bare Ru(0001) slab, HfCl4 adsorbed on a full inhibitor layer of benzaldehyde (bound by benzaldehyde → C7H5O* + ½ H2; 2.5 per nm²), less one molecule per cell,, supercell area of 1.57 nm² | transition-state theory on r2SCAN+rVV10 (remark: not checked against measurements; with estimated vibrations) | Arrhenius desorption activation energy of the intact molecule at 250 °C: 1.57 eV | log10 of the attempt frequency for molecular desorption in s⁻¹ at 250 °C: 17.6 | log10 of the rate coefficient for molecular desorption in s⁻¹ at 150 °C: -1.1 | log10 of the rate coefficient for molecular desorption in s⁻¹ at 250 °C: 2.4 | log10 of the rate coefficient for molecular desorption in s⁻¹ at 350 °C: 4.9
bare W(110) slab, ZrCl4 adsorbed on a full inhibitor layer of (dimethylamino)trimethylsilane (bound by SiMe3(NMe2) → SiC5H14N* + ½ H2; 2.0 per nm²), less one molecule per cell,, supercell area of 1.48 nm² | transition-state theory on rev-vdW-DF2//r2SCAN+rVV10 (remark: not checked against measurements; with estimated vibrations) | Arrhenius desorption activation energy of the intact molecule at 250 °C: 3.45 eV | log10 of the rate coefficient for molecular desorption in s⁻¹ at 150 °C: -23.4 | log10 of the rate coefficient for molecular desorption in s⁻¹ at 250 °C: -15.5 | log10 of the rate coefficient for molecular desorption in s⁻¹ at 350 °C: -10.2